Q: What does DFT (PBEsol) give for A-gadolinium oxide (+2% biaxial strain in the (0001) plane)?
A: The calculated electronic band gap is 2.96 eV.
As measured, unstrained Gd2O3 (Ia-3) has a band gap of 5.3 eV (approximate).

Q: What does DFT (PBEsol) give for CoFe2Ni3Pd2 (C2/m) (-0.8% biaxial strain in the (010) plane)?
A: The calculated electronic band gap is 0.00 eV.

Q: What does DFT-LDA give for HfNbO8Si2 (P-4m2)?
A: The calculated electronic band gap is 0.00 eV.

Task: estimate the HSE06@PBE result for ordered In0.5Ga0.5S0.5Se0.5 (P3m1) (+3% biaxial strain in the (0001) plane) (remark: doubtful: a single step from semilocal orbitals may not be sound here).
Answer: calculated electronic band gap 0.74 eV